Simulation summary

amorphous HfO2 with 6.7 OH per nm², W atom (bonded to 6 F, and to O of the surface) of intact adsorbed WF6, coverage 0.84 per nm² by HSE06 ΔSCF on r2SCAN+rVV10 geometries (remark: its lab check passed, but had no case like this; one small patch, and a learned potential made the glass; partly dissociated, with a bond stretched by over 18%; its calibration, in a metal, may not carry over; a bond of the surface opens; less sure, as electrons probably drifted into a level that the hole pulls down; functionals disagree widely; less sure for a transition metal in a compound) => W 4f7/2 binding energy (referenced to the vacuum level of the adsorbate-free surface, calibrated to one measured line) 42.38 eV
reaction CH₃CH* + O* → CH₂CH* + OH* on the Rh(111) surface by RPBE//rev-vdW-DF2 (remark: not checked against measurements) => reaction energy at infinite separation of the adsorbed species 0.42 eV
F-adsorbed W(110) (θ = 14.2 F/nm², initially adsorbate-free surface), 0.85 nm² cell by r2SCAN+rVV10 (remark: this method missed its lab check on level shifts) => Φ 5.53 eV, Δφ vs. the unmodified surface 0.59 eV
disordered RuO₂ layer on Ru(0001), with 3.8 OH per nm² (a model of ruthenium's native oxide), reaction BuSH → SBu* + H* (by S-H scission; BuSH = butanethiol), 1.57 nm² cell by r2SCAN+rVV10 (remark: one patch of a glass that a learned potential made) => net Bader charge of the reacting Ru atom at the TS 1.20 e, net Bader charge of the reacting O atom at the TS -0.96 e, net Bader charge of the reacting S atom at the TS -0.17 e, net Bader charge of the reacting H atom at the TS 0.32 e